Crystal; Case; Method; Remark; Free energy of reaction (each gas at 1 bar, 25 °C) [eV]; Free energy of reaction (each gas at 1 bar, 400 °C) [eV]; Free energy of reaction (each gas at 1 bar, 900 °C) [eV]
Ta2O5 in the amorphous state; reaction Ta-O + HBr → Ta-Br + H-O of one molecule with one Ta-O bond, for one 2.01 Å Ta–O bond chosen for its low-energy transition state, attacked Ta coordinated by 5 O, leaving O by 3 Ta, Ta–O–Ta angles 100° and 141° to that bond; r2SCAN+rVV10; "this method missed its lab check on reaction energies; a learned potential made the glass; the search is unsure in glasses with a metal; the attacked bond doesn't fully break"; 0.98; 1.59; 2.38
amorphous GeSe; reaction Ge-Se + H2 → Ge-H + H-Se of one molecule with one Ge-Se bond, at one 2.52 Å bond picked as typical, with the attacked Ge bonded to 3 Se, and the leaving Se to 2 Ge at an angle of 109° to the bond; r2SCAN+rVV10; "this method missed its lab check on reaction energies; a learned potential made the glass; the attacked bond doesn't fully break; includes a lasting rearrangement of the glass"; 1.56; 2.00; 2.58
Si2N2O in the amorphous state; reaction Si-N + H2S → Si-SH + H-N of one molecule with one Si-N bond, one typical 1.75 Å Si–N bond, bonded neighbours: 1 O and 3 N for the target Si, 3 Si for the outgoing N, whose back-bonds lie at 87° and 134° to the bond; r2SCAN+rVV10; "this method missed its lab check on reaction energies; a learned potential made the glass; the attacked bond doesn't fully break"; 3.35; 4.01; 4.86
GeO2 in the amorphous state; reaction Ge-O + HCl → Ge-Cl + H-O of one molecule with one Ge-O bond, single typical site: bond length 1.74 Å, Ge under attack with 4 O neighbors, departing O with 2 Ge neighbors and a bond angle of 126°; r2SCAN+rVV10; "this method missed its lab check on reaction energies; a learned potential made the glass; the attacked bond doesn't fully break"; 1.13; 1.70; 2.44